DFT results

## tetragonal FeCoSn2 (#123)
r2SCAN results
magnetization M: 0.51 μB per atom

## Ti3Au4 (I4/mmm)
HSE06 results
magnetization M: 0.09 μB per atom